Q: What does DFT (PBEsol) give for the band of the bend of SiH bonded to three Si (2 modes per cell) at the reacting site after the step GeH4(g) → GeH3* + H* (at the two atoms of one dimer (bare Si and bare Si)) on clean 2×1-reconstructed Si(001) surface (2.4 nm² cell) (remark: the product may have lower forms)?
A: The intensity-weighted band center in the harmonic approximation is 581 1/cm.

Task: estimate the r2SCAN+rVV10 result for the band of the bend of OH bonded to Si (mixed with the Si-O stretch of OH bonded to Si; one mode per cell) at the reacting site before the step O-H* + SiMe3(NMe2) → O-SiMe3* + HNMe2 on amorphous SiO$_{2}$ after drying (1.4 free OH/nm², with strained, exposed Si) (1.5 nm² cell) (remark: such values missed their lab check in r2SCAN+rVV10; one small patch, and a learned potential made the glass).
Answer: harmonic frequency ω 854 1/cm